Computed values

Compound	Space group	Case	Functional	Remark	Result
orthorhombic MgO4SiZn	Imma	+2.4% uniaxial strain along [010], other dimensions held	GGA-PBEsol	-	strain-induced change in total energy 4.847 meV per atom; σ (uniaxial, tension positive) 7.054 GPa
GeSb2SeTe3	-	sheet, +1% uniaxial strain along a shortest lattice vector	GGA-PBE	doubtful	CBM depth below vacuum 4.76 eV
hexagonal MoNi	P-6m2	-	PET-OMat-S (machine-learned potential)	-	min. optical phonon freq. at Γ (imag. as negative) 155.3 cm^-1
orthorhombic PbSiSn2	Pmm2	-0.75% biaxial strain in the (001) plane	LAK	-	strain-induced change in total energy 0.856 meV per atom; mean biaxial stress (tension positive) -0.527 GPa
HfO2	P42/nmc	-	vdW-DF-cx	-	min. optical phonon freq. at Γ (imag. as negative) 86.46 cm^-1
monoclinic Ga2O4Pb	Cc	+0.75% biaxial strain in the (001) plane	GLLB-SC	doubtful	CBM effective mass 0.92 m_0
monoclinic I6PbSi	C2	-	DFT-LDA	doubtful: it includes the strain energy of another functional's geometry	formation energy per atom -0.68 eV per atom
tetragonal Li3NbO8	I-42m	-	GGA-PBEsol	-	CBM effective mass 0.89 m_0
trigonal GaIn5N6	P3m1	+1.2% uniaxial strain along [0001]	GGA-PBEsol	-	avg. transverse strain ε_T -0.326 %
tetragonal N2NbTi	P4/mmm	+1.6% biaxial strain in the (110) plane	r²SCAN	-	atomic volume 10.4 A^3/atom
hexagonal HfN2Ti	P-6m2	-	PET-OMAD-S (machine-learned potential)	-	C44 120.8 GPa; Poisson's ratio (Hill) 0.245; longitudinal sound speed in the polycrystalline material 6.583 km/s; v_t (polycrystal) 3.828 km/s; Debye temperature from elastic constants 580.4 K
tetragonal HfO4Zr	P-4m2	+0.5% biaxial strain in the (110) plane	GW (G0W0@PBE)	-	calculated bandgap 5.82 eV